At the harmonic transition-state theory on rev-vdW-DF2 level, AlH$_{2}$(ads) → AlH(ads) + H(ads) on the Ru(0001) surface (remark: this method missed its lab check on barriers) shows a 200 °C forward rate constant, log10(k/s⁻¹) of 13.0, a 300 °C forward rate constant, log10(k/s⁻¹) of 13.1, a 400 °C forward rate constant, log10(k/s⁻¹) of 13.1 and a base-10 logarithm of the per-site reverse rate constant in s⁻¹ at 300 °C and unit coverages of 12.2.